At the DFT (r2SCAN) level, a (22-1)-oriented surface of monoclinic Ag5Ga3Mg2 in C2/c, no. 15 shows a WF of 4.17 eV. At the DFT (r2SCAN) level, the (100) surface of Mo2NiP in P21/m (no spin) shows a surface energy γ of 2.10 J/m^2. According to r2SCAN+rVV10, tetragonal As2Ga4GeTe in I-42m, no. 121 has a calculated density of 5.37 g/cm3, a formation energy ΔE_cp relative to the most competing phases of 15 meV per atom and a cohesive energy per atom of 3.41 eV atom⁻¹. According to r2SCAN+rVV10, a (100)-oriented surface of monoclinic Co3F4O2 in P2_1/c, no. 14 has a CBM depth below vacuum (semi-local functional) of 6.10 eV and a depth of the valence band maximum below the vacuum level in semilocal DFT of 6.53 eV. According to DFT (r2SCAN), orthorhombic Cu2SSe2Sn in Cmc2_1, no. 36 has a shear modulus of elasticity of 26 GPa and a modulus of elasticity in tension of 69 GPa. At the DFT (r2SCAN) level, monoclinic Ag8GaIn2 in C2/m, no. 12 shows a calculated density of 9.72 g/cm3, a formation energy ΔE_cp relative to the most competing phases of 28 meV per atom, a cohesive energy per atom of 2.79 eV atom⁻¹ and a N(E_F) of 0.28 per eV per atom. At the DFT (r2SCAN) level, a (11-21)-oriented surface of hexagonal Ag4LaMg6 in P-6m2, no. 187 shows a surface energy γ of 0.92 J/m^2. At the DFT (r2SCAN) level, the (11-1) surface of Na2ZnO2 in P21/c shows a valence band maximum below the vacuum level of 3.58 eV.